Calculated properties

Gd2Ru2O7 in Fd-3m, double counting: following, bands: pbesol, kelvin: 600 / PBEsol+DMFT at 600 K / share of a single magnetic ion species in the poorer gap edge's states by dynamical mean field theory (DMFT): 0.00 %
Mo₂O₃ (molybdenum(III) oxide) in Ia3̄, double counting: following, bands: r2scan, kelvin: 600 / r2SCAN+DMFT at 600 K / share of a single magnetic ion species in the poorer gap edge's states by dynamical mean field theory (DMFT): 85 %